Task: estimate the rVV10 result for a neutral Bi vacancy (site 3 of 3) in Sc2Bi3SbTe9 (No. 1) (30-atom host supercell, chemical potentials taken from the elemental phases).
Answer: formation enthalpy 2.13 eV

Task: estimate the PET-OMat-S (machine-learned potential) result for a neutral Rh-on-Sn antisite defect in RhSn4 (No. 12) (Rh-rich environment, 30 atoms per supercell) (remark: doubtful: the cell, or its vacuum, may be too small for this result).
Answer: formation enthalpy 0.00 eV

Q: What does rSCAN give for a neutral Ga vacancy (site 3 of 3) in ordered Ga0.375Al0.625P (No. 160) (48-atom host supercell, chemical potentials taken from the elemental phases) (remark: doubtful: it includes the strain energy of another functional's geometry)?
A: The formation enthalpy is 5.02 eV.

Q: What does HSE06 hybrid DFT give for neutral N in an interstitial position in FePd7 (No. 225) (Fe-rich environment, 32 atoms per supercell) (remark: doubtful: it includes the strain energy of another functional's geometry)?
A: The formation enthalpy is 2.14 eV.

Task: estimate the r2SCAN meta-GGA result for a neutral Al vacancy (site 5 of 5) in Ti3TaCoAl5 (P4mm) (40-atom cell, from the pure elements).
Answer: formation enthalpy 3.22 eV

Task: estimate the MACE-MPA-0 (machine-learned potential) result for a neutral Cu-on-Co antisite defect in CoNi3Cu4 (No. 35) (32-atom host supercell, chemical potentials taken from the elemental phases).
Answer: formation enthalpy -0.39 eV

Q: What does DFT (PBEsol) give for a neutral Nb vacancy in Ta2Nb2VN5 (No. 187) (40-atom host supercell, chemical potentials taken from the elemental phases)?
A: The formation enthalpy is 4.02 eV.

Task: estimate the SevenNet-l3i5+D3(BJ) (machine-learned potential) result for a neutral Zr vacancy in a sheet of Hf2ZrS4Se2 (36-atom host supercell, chemical potentials taken from the elemental phases).
Answer: formation enthalpy 7.02 eV

Task: estimate the SCAN+rVV10 result for a neutral Si vacancy (site 5 of 6) in SnSi6 (No. 12) (Si-rich environment, 42 atoms per supercell) (remark: doubtful: it includes the strain energy of another functional's geometry).
Answer: formation enthalpy 3.83 eV

Task: estimate the PET-OMat-S (machine-learned potential) result for a neutral Rh vacancy (14-fold site) in Ti2NbRh3 (No. 123) (24-atom host supercell, chemical potentials taken from the elemental phases).
Answer: formation enthalpy 2.42 eV

Task: estimate the PET-OMat-S (machine-learned potential) result for a neutral Br vacancy in Cs2N3Br (No. 127) (24-atom host supercell, chemical potentials taken from the elemental phases).
Answer: formation enthalpy 3.87 eV

Q: What does MACE-MPA-0 (machine-learned potential) give for a neutral Cu-on-Mo antisite defect in MoCu2Al6 (No. 164) (36-atom host supercell, chemical potentials taken from the elemental phases)?
A: The formation enthalpy is -1.28 eV.